Simulation summary

Compound, Symmetry, System, Method, Remark, Result
P-421m BaSe3(001) on P-43m Cu3VS4(100), -, -, r2SCAN+rVV10, -, minimum distance across the interface d_min 2.26 Å
Sn on AlP(110), -, -, r2SCAN with HSE06 band edges, this method failed a lab check: a barrier's change between two contacts on one III–V crystal; this method failed a lab check: a barrier's change between two nitrides or other such compounds on Si or Ge, Ec − EF at the interface 0.722 eV; EF − Ev at the interface 1.54 eV
"Fm-3m Au(110) on C2/m HgCdO2(010), fit 3", -, -, r2SCAN+rVV10 with HSE06 band edges, this method failed a lab check: a barrier's change between two metals on one substrate, Ec − EF at the interface 0.258 eV; EF − Ev at the interface 1.59 eV
P6/mmm TaB2(10-11) on Fddd TiSi2(010), -, -, r2SCAN+rVV10, -, interface separation energy 2.71 J/m2; minimum distance across the interface d_min 2.06 Å; work function difference (film minus the substrate) 0.155 eV
Pnma ThSe2(001) on P63/mmc BN(0001), -, -, r2SCAN+rVV10, -, interface separation energy 0.346 J/m2; minimum distance across the interface d_min 3.22 Å; potential step due to the interface dipole 1.84 eV
tetragonal SnO2(110) with a tetragonal Ba2ZnN2(101) overlayer, -, -, r2SCAN+rVV10 with HSE06 band edges, -, ΔEv (film relative to the substrate) 2.96 eV; ΔEc (film relative to the substrate) 1.29 eV
CsCl-type CoHf, -, "double counting: fixed, kelvin: 600", r2SCAN+DMFT at 600 K with a fixed double counting, -, "smaller of the magnetic-ion shares of the valence and conduction band edge states in DMFT, taken as 0 when no gap exists or a wide band sets it 0.00 %"
interface of La0.5Y0.5Al0.25Sc0.75O3 with KxAg1−xNbO3 (x = 0.5) on LaAl0.75Sc0.25O3(001), -, -, a dielectric-dependent hybrid + SOC, -, ΔEv (first layer relative to the second layer) -0.607 eV; calculated bandgap of the first layer 6.42 eV; calculated bandgap of the second layer 2.39 eV
AlB2-type ZrB2, P6/mmm, -, r²SCAN, -, magnetic moment per atom 0.00 μ_B/atom
Ni alloyed with Pd (T = 500 K), -, -, r²SCAN, -, segregation free energy at grain boundaries (ΔF_seg) -0.401 eV; segregation energy at the most favourable site -0.669 eV; solute-induced volume change ΔV per solute atom 5.12 Å³
vertical MoSTe/WSe2 heterostructure of monolayers, -, -, r2SCAN+rVV10 with HSE06 band edges, -, ΔEc (top layer relative to the bottom layer) 0.207 eV
orthorhombic Ag2SeO4(001)/rhombohedral InSe(0001), -, -, r2SCAN+rVV10, -, interface separation energy 0.335 J/m2; minimum distance across the interface d_min 2.93 Å; potential step due to the interface dipole 0.733 eV
cubic ScPt(110)/tetragonal PbTiO3(100), -, -, r2SCAN+rVV10, this method failed a lab check: work of separation, interface separation energy 1.95 J/m2
α-CaF2(110) with a tetragonal SnO(001) overlayer, -, -, r2SCAN+rVV10 with HSE06 band edges, -, ΔEv (film relative to the substrate) 4.38 eV; ΔEc (film relative to the substrate) -4.87 eV
"fcc Cu(100) on a tetragonal Ca4As2O(101) substrate, lattice match 3", -, -, r2SCAN+rVV10 with HSE06 band edges, this method failed a lab check: a barrier's change between two metals on one substrate, Ec − EF at the interface 0.624 eV; EF − Ev at the interface 1.24 eV
P-3m1 Ni2In3(0001) on Fm-3m Pd(111), -, -, r2SCAN+rVV10, -, interface separation energy 3.03 J/m2; minimum distance across the interface d_min 2.51 Å; work function difference (film minus the substrate) -1.15 eV